We ran PBEsol+DMFT on D03 GaFe<sub>3</sub> in Fm-3m and found that its maximum long-time d-shell magnetic moment in the paramagnetic phase is 2.265 Bohr magnetons and its maximum short-time (τ = 0) d-shell moment is 2.569 Bohr magnetons. When a neutral Hf vacancy (next to 3 C and 3 N) in Hf3ZrC2N2 in C2/m (32-atom cell) is calculated with DFT-HSE06, the density of electronic states g(E) within roughly 0.4 eV on either side of the Fermi level is 0.145 states/eV per atom. When the V<sub>K</sub><sup>×</sup> defect in AlKS<sub>2</sub> in C2 (32-atom supercell, referenced to the pure elements) is calculated with PET-OMat-S (machine-learned potential), the defect formation energy is 2.65 eV. We ran DFT (LDA) on TaHf<sub>2</sub>S<sub>4</sub>Se<sub>2</sub> in C2/m (remark: doubtful: it includes the strain energy of another functional's geometry) and found that its heat of formation is -1.43 eV/atom. When the V<sub>Hf</sub><sup>×</sup> defect (site 1 of 2) in TiHf<sub>3</sub>N<sub>2</sub> in Amm2 (24 atoms per supercell) is calculated with DFT-PBEsol, the density of electronic states g(E) within roughly 0.4 eV on either side of the Fermi level is 0.561 states/eV per atom. We ran PET-OMat-S (machine-learned potential) on VTi<sub>2</sub>Si<sub>2</sub> (100) in P4/mbm (6.4-Å-thick slab) and found that its specific surface energy is 2.50 J/m2. When Sr3Au2In7 in C2/m is calculated with DFT-HSE06, the calculated E<sub>g</sub> is 0.00 eV. We ran DFT-HSE06 on PdTa (101) in P4/mmm (11.5-Å-thick slab) and found that its density of electronic states g(E) within roughly 0.2 eV on either side of the Fermi level is 0.772 states/eV per atom.